Computed values

compound  theory  remark  Ni_Al–V_Al pair migration barrier [eV]  migration barrier of the Ni interstitial or interstitialcy [eV]
Ni diffusion in the fcc Al matrix, away from grain boundaries  DFT-r2SCAN  this method missed its lab check  1.01  1.09